W2S3Se, sheet, +1% uniaxial strain in its plane, at right angles to a shortest lattice vector by hybrid DFT (HSE06) (remark: doubtful) => electron affinity 3.34 eV
ZrS2, sheet by DFT (PBE) => electron affinity 5.26 eV
Al2SeS, sheet, +1.5% biaxial strain in its plane by DFT (PBEsol) => electron affinity 4.10 eV
Al4TeSe2S, sheet by DFT (LDA) (remark: doubtful) => electron affinity 4.21 eV
tungsten molybdenum sulfide WMoS4, sheet by optB88-vdW => electron affinity 4.38 eV
BN, sheet by HSE06@PBE => electron affinity 0.99 eV
GeBi2STe3, sheet, +4.5% uniaxial strain in its plane, at right angles to a shortest lattice vector, other dimensions held by DFT (PBE) (remark: doubtful) => electron affinity 5.22 eV
SnSc2Se4, sheet by rev-vdW-DF2 (remark: doubtful) => electron affinity 5.11 eV
tungsten disulfide, sheet by DFT (PBE) => electron affinity 3.87 eV
indium monosulfide, sheet by DFT (PBEsol) => electron affinity 4.48 eV
GaGe2SbS5, sheet, on the lattice of ScGe2SbS5 by hybrid DFT (HSE06) (remark: doubtful) => electron affinity 4.40 eV
PbZnTe2, sheet, +0.5% biaxial strain in its plane by AM05 (remark: doubtful) => electron affinity 4.15 eV
tungsten ditelluride, sheet by revPBE => electron affinity 3.58 eV
SnSSe, sheet by HSEsol (remark: doubtful) => electron affinity 5.74 eV
GeSb2S4, sheet, -0.5% biaxial strain in its plane by PBE0@PBE (remark: doubtful) => electron affinity 4.38 eV
HfPtSSe3, sheet, +1% biaxial strain in its plane by DFT (PBE) (remark: doubtful) => electron affinity 4.77 eV
W3S4Se2, sheet by DFT (PBE) (remark: doubtful) => electron affinity 3.34 eV
indium monoselenide, sheet by hybrid DFT (HSE06) => electron affinity 4.26 eV
Bi5SbSeTe8, sheet by HSE06@PBE => electron affinity 4.36 eV
MoW3S2Se6, sheet by LAK (remark: doubtful) => electron affinity 3.69 eV
BiSbSe3, sheet, +1% uniaxial strain along a shortest lattice vector by DFT (PBE) => electron affinity 5.11 eV
HfSeTe, sheet, +2.4% biaxial strain in its plane by DFT (r2SCAN) (remark: doubtful) => electron affinity 4.70 eV
zirconium titanium tin sulfide ZrTiSn2S8, sheet, +1.5% biaxial strain in its plane by DFT (LDA) => electron affinity 6.60 eV
GeSSe, sheet, on the lattice of HfSSe by WC (remark: doubtful) => electron affinity 6.18 eV
NbWReS6, sheet by DFT (r2SCAN) => electron affinity 4.53 eV
BiSb5Te9, sheet by PBE0@PBE => electron affinity 4.01 eV
platinum disulfide, sheet, on the lattice of PtSe2 by DFT (PBE) => electron affinity 4.87 eV
tin monoxide, sheet, +1% biaxial strain in its plane by vdW-DF-cx => electron affinity 3.11 eV
BiTeCl, sheet, +0.8% uniaxial strain along a shortest lattice vector by DFT (PBEsol) (remark: doubtful) => electron affinity 4.14 eV
germanium selenide, sheet by RPBE (remark: doubtful: it relaxed to a cell whose proportions differ from the given one's by over 8%) => electron affinity 3.27 eV
tungsten molybdenum oxide WMoO6, sheet, +1% biaxial strain in its plane by DFT (r2SCAN) (remark: doubtful) => electron affinity 7.47 eV
SnPt3S2Se6, sheet, +1.6% uniaxial strain along a shortest lattice vector by DFT (PBE) => electron affinity 4.56 eV